DFT results

formula, symmetry, case, theory, remark, result, measured
Al3B3N5P, P3m1, at 2 GPa, PBE+D3, -, atomic volume 9.6 Å^3/atom, -
TaW3Si8, Pmmm, -, DFT-LDA, doubtful: it includes the strain energy of another functional's geometry, formation energy from the elements -0.43 eV atom⁻¹, -
ZrAl, P4/mmm, -1.6% uniaxial strain along [001], revTPSS, -, theoretical energy band gap 0.00 eV, "unstrained ZrAl (Cmcm): band gap 0 eV (metallic, no gap)"
InGa4AlSb6, P3m1, -, DFT (r2SCAN), -, formation energy from the elements -0.21 eV atom⁻¹, -